Simulation summary

Q: What does DFT (PBEsol) give for Vac_Li× (next to 4 Li and 4 Pb) in Li3Pb [Fm-3m] (32-atom cell, Pb-rich growth conditions)?
A: The E_f is 0.73 eV.

Task: estimate the DFT (PBE) result for a neutral Ta vacancy (site 2 of 3) in TaC [P63mc] (36-atom cell, Ta-rich) (remark: doubtful: it includes the strain energy of another functional's geometry).
Answer: E_f 4.41 eV

Task: estimate the r2SCAN meta-GGA result for a neutral Na interstitial in RbNaF2 [R-3m] (28-atom cell, from the pure elements).
Answer: E_f 2.64 eV

Task: estimate the DFT-LDA result for a neutral As vacancy (next to 3 Al and 1 Ga) in GaAl2As3 [P3m1] (24-atom cell, from the pure elements).
Answer: E_f 3.66 eV

Q: What does DFT (PBEsol) give for Vac_Sn× (site 2 of 2) in Ge2Sn [P3m1] (24-atom cell, Ge-rich growth conditions) (remark: doubtful: it includes the strain energy of another functional's geometry)?
A: The E_f is 2.75 eV.

Q: What does DFT (PBEsol) give for In_As× in AsGa2In2P3 [Pmm2] (32-atom simulation cell, with respect to the elemental phases)?
A: The E_f is 2.12 eV.

Task: estimate the r2SCAN meta-GGA result for Vac_C× (next to 3 Hf and 3 Zr) in C3Hf2NZr2 [R3m] (32-atom simulation cell, with respect to the elemental phases).
Answer: E_f 2.06 eV

Q: What does DFT (PBE) give for a neutral In vacancy in H2InCrO4 [Pm] (32-atom cell, from the pure elements)?
A: The E_f is 3.33 eV.